Computed values

HSE06-D3(BJ)//r2SCAN+rVV10 predicts that methoxo(methyl)bis(methylcyclopentadienyl)hafnium adsorbed on a full inhibitor layer of bis(dimethylamino)dimethylsilane (bound by SiMe2(NMe2)2 + H* → SiC4H12N* + C2H7N; 1.7 per nm²) on amorphous HfO$_{2}$ film surface with an areal OH density of 6.7/nm² (1.19 nm² cell) (remark: not checked against measurements; one patch of a glass that a learned potential made) has a molecular adsorption energy (negative if bound) of -0.84 eV.